Computed values

Q: What does GGA-PBE give for monoclinic YZrSi2 (P21/m)?
A: The volume is 19.6 Å³/atom.

Q: What does r²SCAN give for monoclinic Na2SnS3 (C2/m)?
A: The D_calc is 3.40 g/cc, the decomposition energy (negative if stable) is -41 meV atom⁻¹ and the cohesive energy (E_coh) is 3.41 eV atom⁻¹.
As measured, Na2SnS3 (α (low-temperature), monoclinic, C2/c) has a density of 3.39 g/cm³ (experimental density).

Q: What does r²SCAN give for cubic Ag3NbS4 (P-43m)?
A: The magnetic moment per atom is 0.00 Bohr magnetons per atom.

Task: estimate the r²SCAN result for tetragonal ZrCuSiAs (P4/nmm).
Answer: magnetic moment per atom 0.00 Bohr magnetons per atom

Q: What does r²SCAN give for BaAuGa3 (I4mm)?
A: The D_calc is 7.98 g/cc, the cohesive energy (E_coh) is 3.38 eV atom⁻¹ and the density of states at the Fermi level is 0.40 per eV per atom.

Task: estimate the r²SCAN result for the (22-1) surface of ScHf10N12 (C2/m).
Answer: E_vac − EF 2.45 eV

Task: estimate the r²SCAN result for rhombohedral CoRhO3 (R-3).
Answer: heat of formation -1.08 eV atom⁻¹

Task: estimate the RPBE result for the (10-10) surface of NiCuSn2 (P-3m1).
Answer: ΔE_C (RPBE) 3.33 eV, energy of adsorption of CH3 (GGA-RPBE) 0.79 eV and ΔE_C* − ΔE_CH3* from RPBE 2.54 eV

Q: What does r²SCAN give for rhombohedral La4CO4 (R-3m)?
A: The volume is 17.8 Å³/atom.

Task: estimate the r2SCAN+rVV10 result for monoclinic Hf2N2Po (C2/c).
Answer: volume 18.9 Å³/atom

Q: What does r2SCAN+rVV10 give for orthorhombic Sn2SiO4 (Ima2)?
A: The D_calc is 4.53 g/cc, the decomposition energy (negative if stable) is 88 meV atom⁻¹ and the cohesive energy (E_coh) is 5.36 eV atom⁻¹.

Q: What does r²SCAN give for cubic La2PdZn (Fm-3m)?
A: The D_calc is 7.28 g/cc, the cohesive energy (E_coh) is 3.87 eV atom⁻¹ and the density of states at the Fermi level is 0.736 per eV per atom.